Computed values

The (110) surface of TiAg2Al in P4/mmm (4.2 Å film) was studied in PBEsol+DMFT, where its theoretical E$_g$ equals 0.00 eV.
H$_\text{O}$ in anti-ThCr2Si2-type La$_2$BiO$_2$ (site fraction 1/10) was studied in SevenNet-0 (machine-learned potential), where its substitution energy equals 4.30 eV.
Within MACE-MPA-0 (machine-learned potential), Ni$_2$Co$_3$Cu$_3$Al$_8$ in Amm2, No. 38 is found to have a K$_0$ of 162 GPa.
Within DFT-HSE06, Sn$_\text{Ca}$ in dicalcium cuprate (Ca$_2$CuO$_3$) in Immm, No. 71 (site fraction 1/10) is found to have a mean density of states in a window of roughly ±0.4 eV centred on E$_F$ of 0.104 states/eV per atom.
ordered PdPtNi$_2$Si$_{1.5}$Ge$_{0.5}$ in Pm, No. 6 was studied in MACE-MPA-0 (machine-learned potential), where its VRH shear modulus G equals 36.55 GPa, its Young's modulus (Voigt–Reuss–Hill average) equals 102.4 GPa, its highest Γ-point phonon frequency of the simulation cell equals 412.1 1/cm, its ΔE$_{mix}$ vs. P21/m PdPtNi$_2$Ge$_2$ and P21/m PdPtNi$_2$Si$_2$ equals 3.168 meV/atom, its VRH Poisson's ratio equals 0.401 and its longitudinal acoustic velocity (polycrystalline average) equals 4.585 km s⁻¹.
The (100) surface of InGa$_2$As$_2$Sb in Imm2, No. 44 (4.2 Å thick film) was studied in DFT-r2SCAN, where its theoretical E$_g$ equals 1.54 eV.
CsAu$_2$F$_7$ in C2/c, No. 15 was studied in DFT-PBEsol, where its E$_{form}$ equals -1.48 eV per atom.
Within DFT-r2SCAN, Ta$_5$NbAs$_3$P$_3$ in P3m1, No. 156 is found to have an a of 3.363 Å and a lattice parameter c of 20.33 Å.
Au$_\text{Ni}$ (site 2 of 3) in ordered YNi$_2$Ge$_{1.5}$Si$_{0.5}$ in P$\bar{4}$m2, No. 115 (site fraction 1/16) was studied in GAM (remark: doubtful: it includes the strain energy of another functional's geometry), where its substitution energy equals 0.74 eV.
Within GAM, neutral V$_\text{Ni}$ in HMnNiO$_3$ in Cmc2$_1$, No. 36 (calculated in a cell of 24 atoms) is found to have a total spin moment m$_s$ of the cell of 2.001 μB and a largest atomic spin magnetic moment of 3.663 μB.
Within BEEF-vdW, CsRbPdSe2 in C2/m is found to have an E$_{form}$ of -0.91 eV per atom.
In$_3$P$_2$As in Cc, No. 9 was studied in DFT-PBEsol, where its mean atomic volume equals 26.2 Å³ per atom.
V$_2$Co$_3$Ni in C2, No. 5 was studied in DFT-PBEsol, where its E$_{form}$ equals -0.14 eV per atom.
Within MACE-MPA-0 (machine-learned potential), Zr$_3$Re$_8$Al in P3m1, No. 156 is found to have an E$_{form}$ of -0.26 eV per atom.
The (11$\bar{2}$0) surface of LaPtSbO$_6$ in P312, No. 149 (7.9 Å thick film) was studied in MACE-MPA-0+D3(BJ) (machine-learned potential), where its E$_{surf}$ equals 1.62 J/m^2.
A sheet of Hf2ZrS4Te2 in C2/m (1 layer) was studied in rVV10, where its cleavage energy E$_{cl}$ equals 0.34 J/m^2.
The (110) surface of TiV$_4$Pt$_5$ in P4/mmm, No. 123 (3.8 Å thick film) was studied in DFT-PBEsol, where its E$_{surf}$ equals 2.67 J/m^2.
Within DFT-r2SCAN, neutral Xe$_\text{i}$ in BaCo$_2$Ga$_9$ in P6/mmm, No. 191 (calculated in a cell of 24 atoms) is found to have a mean density of states in a window of roughly ±0.4 eV centred on E$_F$ of 0.281 states/eV per atom.
Within HISS, the (11$\bar{2}$0) surface of Sc$_2$AsSe in R$\bar{3}$m, No. 166 (3.8 Å thick film) (remark: doubtful: it includes the strain energy of another functional's geometry) is found to have an E$_{surf}$ of 1.09 J/m^2.
Within r2SCAN+rVV10, the (10$\bar{1}$1) surface of Co$_2$ZnSn$_4$ in R$\bar{3}$m, No. 166 (7.2 Å thick film) is found to have an E$_{surf}$ of 1.14 J/m^2.
Within DFT-HSE06, Bi$_\text{Se}$ (site 3 of 4) in Ta$_3$RuSe$_8$ in Cm, No. 8 (site fraction 1/16) (remark: doubtful: the cells may differ in a second way, such as a distortion that only some of them made, so their differences needn't come from the stated change) is found to have a mean density of states in a window of roughly ±0.4 eV centred on E$_F$ of 0.207 states/eV per atom.
Within vdW-DF-cx, the (100) surface of Ni$_3$GeSe$_4$ in I$\bar{4}$2m, No. 121 (8.1 Å thick film) is found to have a mean density of states in a window of roughly ±0.2 eV centred on E$_F$ of 0.747 states/eV per atom.
The (001) surface of CaIn$_3$Bi$_2$ in C2/c, No. 15 (13.2 Å thick film) was studied in HISS, where its theoretical E$_g$ equals 0.00 eV.
As$_\text{Cu}$ in cuprite (cuprous oxide) (site fraction 1/16) was studied in optB86b-vdW+U (remark: doubtful: the moment doesn't fit the electron count, so bands are partly filled on this k-mesh), where its theoretical occupied-unoccupied gap equals 0.000 eV.